{"formula": "Zn2SnGeN4", "sg": "Pc", "case": "-1.5% biaxial strain in the (010) plane, other dimensions held", "xc": "PBE+D3", "calculated band gap [eV]": 0.96}
{"formula": "ThHg₂", "sg": "P6₃/mmc", "case": "-2.4% biaxial strain in the (10-10) plane", "xc": "LAK", "electronic DOS in a window of about ±0.2 eV centered on the Fermi energy [states/eV per atom]": 0.309}
{"formula": "NaBiTe2", "sg": "I41/amd", "xc": "MACE-MPA-0 (machine-learned potential)", "wavenumber of the lowest-lying optical phonon at the Brillouin zone centre (negative if imaginary) [cm-1]": -59.90}
{"formula": "BaPbRu2O6", "sg": "I-42m", "case": "on the lattice of SrPbRu2O6", "xc": "DFT (PBE)", "electronic DOS in a window of about ±0.2 eV centered on the Fermi energy [states/eV per atom]": 0.446, "electron spin polarization in an energy window around EF [%]": -19.06, "largest local magnetic moment (spin contribution) [μB]": 1.215}